DFT results

As measured, BaO (Fm-3m) has a longitudinal speed of sound of 4.528 km/s (rock salt, 296 K, adiabatic, Hill average of single-crystal constants, ultrasonic pulse), a transverse speed of sound of 2.473 km/s (rock salt, 280 K, adiabatic, Hill average of single-crystal constants, ultrasonic pulse) and a Debye temperature of 291 K (NaCl structure, from elastic constants, from measured elastic constants).
Task: estimate the PET-OMAD-S (machine-learned potential) result for NaCl-type BaO.
Answer: longitudinal sound speed in the polycrystalline material 4.503 km s⁻¹, transverse sound velocity vt of the polycrystalline aggregate 2.502 km s⁻¹ and Debye temperature (elastic) 301.1 K

Q: What does AM05 give for Ti2TaW5 (C2/m) (+4.5% biaxial strain in the (001) plane)?
A: The density of states within about 0.2 eV of the Fermi energy is 0.826 states/eV per atom.

Task: estimate the GGA-PBEsol result for Hf2SiO (P63/mmc).
Answer: softest optical mode frequency at q = 0 (negative if unstable) 60.60 1/cm

As measured, ZnSe (cubic, F-43m) has a density of 5.26 g/cm³.
Task: estimate the r²SCAN result for ZnSe (P42/mnm).
Answer: calculated density 5.014 g/cc, ⟨dNN⟩ 2.428 Å, a-axis lattice constant 6.889 Å, cell parameter along the c axis 4.029 Å and minimum distance from Zn to any other atom 2.428 Å

Task: estimate the GGA-PBEsol result for monoclinic Ca6 S1 Se1 Te4 (C2/m).
Answer: E_f -1.79 eV/atom

Task: estimate the r2SCAN+SOC result for Sn2Si3 (Imm2).
Answer: density of states within about 0.2 eV of the Fermi energy 0.048 states/eV per atom

Task: estimate the HSE result for NaMg2InSe2S2 (Fmm2).
Answer: calculated density 3.212 g/cc, ⟨dNN⟩ 2.533 Å, a-axis lattice constant 8.511 Å, unit-cell parameter b 8.715 Å, cell parameter along the c axis 11.39 Å and average bond length from Se to its 4 closest atoms 2.636 Å

Task: estimate the HSE result for trigonal F6 Sr1 V1 Zn1 (P312).
Answer: softest optical mode frequency at q = 0 (negative if unstable) 103.7 1/cm

Task: estimate the DD-PBE0 result for rhombohedral F6 Na1 Rb2 Tl1 (R-3).
Answer: calculated minimum direct band gap 8.768 eV

Task: estimate the GGA-PBEsol result for zinc-blende MgSe (F-43m).
Answer: polycrystalline shear modulus in the Voigt-Reuss-Hill approximation 15.00 GPa, VRH Young's modulus 40.73 GPa, elastic constant C11 58.80 GPa, elastic constant C12 42.16 GPa, elastic constant C44 22.25 GPa and VRH Poisson's ratio 0.358

Task: estimate the HISS result for hexagonal Mo3 Ru4 W1 (P-6m2).
Answer: calculated band gap 0.00 eV

Q: What does r²SCAN give for trigonal C3 Hf1 Nb2 (P-3m1)?
A: The softest optical mode frequency at q = 0 (negative if unstable) is 98.14 1/cm.

Task: estimate the r²SCAN result for BaSrPtGa (R3m).
Answer: density of states within about 0.2 eV of the Fermi energy 0.973 states/eV per atom, average Fermi velocity 3.054 10⁵ m/s, polarization-averaged intraband plasma energy 3.309 eV, intraband plasma energy for polarisation parallel to the basal plane 3.676 eV, free-carrier plasma energy in the c direction 2.414 eV and orientation-averaged ρλ product 17.82 10⁻¹⁶ Ω m²

Task: estimate the HSE result for orthorhombic Cd1 Li2 Se2 Sn1 Te2 (Fmm2).
Answer: calculated density 4.653 g/cc, ⟨dNN⟩ 2.618 Å, a-axis lattice constant 8.559 Å, unit-cell parameter b 8.870 Å, cell parameter along the c axis 12.38 Å and average bond length from Te to its 4 closest atoms 2.762 Å

Task: estimate the GGA-PBEsol result for In5AlP6 (P-4m2).
Answer: bulk modulus B 70 GPa

Q: What does GGA-PBEsol give for trigonal Ba1 In3 La1 Zn1 (P3m1)?
A: The transverse sound velocity vt of the polycrystalline aggregate is 2.051 km s⁻¹ and the Debye temperature (elastic) is 220.4 K.